In_Si–H complex near the SiO2/Si(001) interface (model 3), 3.4 angstroms inside the silicon from interface 1 / r2SCAN (remark: one site in one model; one charge is only metastable; the passivant doesn't stay bonded at the defect; its rebonding leaves an atom further out short of a bond; its depth differs with its charge; the same calculation in HSE06 missed its lab check) / 0/-1 CTL with respect to the VBM of Si 1.42 eV / 0/-2 CTL with respect to the VBM of Si 1.14 eV / -1/-2 CTL with respect to the VBM of Si 0.87 eV
interstitial H in the HfSiO4/Si(001) interface region, 0.2 Å into the a-HfSiO4 layer from interface 2 with the lower (001) face of Si, bonds to 1 O when charged +1, to 1 Si when charged -1 / r2SCAN (remark: one site in one model; its depth differs with its charge; the same calculation in HSE06 missed its lab check) / +1/0 CTL with respect to the VBM of Si 0.24 eV